ZrTiN₂O in C2/m was studied in optB88-vdW (remark: doubtful: it includes the strain energy of another functional's geometry), where its mixing enthalpy with respect to C2/m Ti₂N₂O and C2/m Zr₂N₂O equals -44.45 meV/atom.
Within MACE-MPA-0 (machine-learned potential), ZrTi3N4O2 in Cm (remark: doubtful: the cell and its end members may not have kept one structure) is found to have a mixing enthalpy with respect to C2/m Ti₂N₂O and C2/m Zr₂N₂O of 4.636 meV/atom.